{"formula": "YMnIn", "sg": "C2/m, monoclinic", "xc": "PET-OMat-S (machine-learned potential)", "volume [Å3/atom]": 21.5}
{"formula": "ThNF (thorium nitride fluoride)", "sg": "R-3m, rhombohedral", "xc": "HSE06", "volume [Å3/atom]": 15.6}
{"formula": "Zr2CuGa3", "sg": "R-3m, rhombohedral", "xc": "PET-OMat-S (machine-learned potential)", "volume [Å3/atom]": 16.8}
{"formula": "CaPbGe2O6", "sg": "Fm-3m, cubic", "xc": "r2SCAN", "volume [Å3/atom]": 10.9}